Calculated properties

MACE-MPA-0 (machine-learned potential) run on Ge2GaSbTe5 (R3m) (remark: doubtful: it includes the strain energy of another functional's geometry) finished: E_form = -0.15 eV/atom
PET-MAD-S 1.6 (machine-learned potential) run on TiRu2Al (P4/mmm) finished: E_form = -0.80 eV/atom
DFT (PBE) run on Fe2Pt3Ni3 intermetallic (P4mm) (remark: doubtful: it includes the strain energy of another functional's geometry) finished: E_form = -0.14 eV/atom
SevenNet-0 (machine-learned potential) run on NaLiAs2F12 (R-3m) finished: E_form = -2.33 eV/atom
DFT (PBEsol) run on cadmium vanadium oxide CdVO3 (Cmcm), Cmc2₁ starting structure finished: E_form = -1.89 eV/atom
DFT (PBEsol) run on gold bismuth sulfide AuBiS2 (Amm2) finished: E_form = -0.11 eV/atom
MACE-MPA-0 (machine-learned potential) run on aluminum tantalum telluride AlTaTe4 (P-6m2) (remark: doubtful: it includes the strain energy of another functional's geometry) finished: E_form = -0.21 eV/atom
PET-OMat-S (machine-learned potential) run on CoNi2Cu2 intermetallic (I4/mmm) finished: E_form = 0.09 eV/atom
DFT (PBEsol) run on HgCd2S2Se (Imm2) finished: E_form = -0.46 eV/atom
DFT (LDA) run on yttrium scandium indium nitride Y2Sc5InN8 (C222) finished: E_form = -1.99 eV/atom
DFT (PBE) run on KBiHf2O6 (Amm2), started as Cm finished: E_form = -2.63 eV/atom
SevenNet-0+D3(BJ) (machine-learned potential) run on LaYO3 (P3m1) finished: E_form = -3.56 eV/atom
SevenNet-l3i5 (machine-learned potential) run on D019 Ni3Al finished: E_form = -0.45 eV/atom; vs expt.: Ni3Al (cubic, Pm-3m): formation enthalpy -153.1 kJ/mol (298 K)
LAK run on NiCo2Ge2 (P3m1) (remark: doubtful: it includes the strain energy of another functional's geometry) finished: E_form = 0.20 eV/atom
PET-MAD-S 1.6+D3(BJ) (machine-learned potential) run on Ga2SeS (P-3m1) finished: E_form = -0.76 eV/atom
RPBE run on tungsten phosphide WP (P-6m2) finished: E_form = -0.35 eV/atom
DFT (PBE) run on BaPd2CTe (P4mm) (remark: doubtful: it includes the strain energy of another functional's geometry) finished: E_form = -0.06 eV/atom
DFT (PBE) run on NaLiCl2 (P4/mmm) finished: E_form = -1.80 eV/atom
rSCAN run on Ti3MoS2Se6 (P3m1) (remark: doubtful: it includes the strain energy of another functional's geometry) finished: E_form = -1.09 eV/atom
PBE+D4 run on In6PAs3Sb2 (P3m1) (remark: doubtful: it includes the strain energy of another functional's geometry) finished: E_form = -0.10 eV/atom
PET-OMat-S (machine-learned potential) run on niobium molybdenum tantalum sulfide NbMo2TaS8 (P-6m2) (remark: doubtful: it includes the strain energy of another functional's geometry) finished: E_form = -0.93 eV/atom
DFT (PBE) run on barium titanium lead oxide Ba2TiPbO6 (Amm2) finished: E_form = -2.37 eV/atom
MACE-MPA-0 (machine-learned potential) run on InB3N4 (P-6m2) (remark: doubtful: it includes the strain energy of another functional's geometry) finished: E_form = 0.95 eV/atom
SevenNet-l3i5 (machine-learned potential) run on Bi6TeSe5 (P3m1) (remark: doubtful: it includes the strain energy of another functional's geometry) finished: E_form = -0.28 eV/atom
DFT (PBE) run on TaSiC2 (P3m1), P3m1 order with 38% unlike pairs (remark: doubtful: it includes the strain energy of another functional's geometry) finished: E_form = 0.04 eV/atom
DFT (PBEsol) run on SnPb2Se2Te (P-3m1) finished: E_form = -0.44 eV/atom
MS2 run on sodium zinc telluride Na2ZnTe2 (P21/c) (remark: doubtful: it includes the strain energy of another functional's geometry) finished: E_form = -0.73 eV/atom
SevenNet-l3i5 (machine-learned potential) run on MoIr intermetallic (P-6m2) finished: E_form = -0.23 eV/atom
DFT (PBE) run on As8S9 (R-3m) (remark: doubtful: it includes the strain energy of another functional's geometry) finished: E_form = -0.15 eV/atom
DFT (PBEsol) run on NaAsNI (R3m) finished: E_form = -0.03 eV/atom
MACE-MPA-0 (machine-learned potential) run on orthorhombic perovskite BaTiO3 finished: E_form = -3.23 eV/atom; vs expt.: BaTiO3 (P4mm): formation enthalpy -1653 kJ/mol (298 K)
DFT (PBEsol) run on WMo3Ir2Pt2 intermetallic (Pmm2) finished: E_form = -0.35 eV/atom